Calculated properties

CoFeSi$_{2}$ (space group P2$_{1}$, #4), (010) surface
functional: r2SCAN meta-GGA
surface energy: 2.18 J/m²

BaAc2GeSe2 (space group Pmma), (001) surface
functional: r²SCAN+rVV10
surface energy: 0.41 J/m²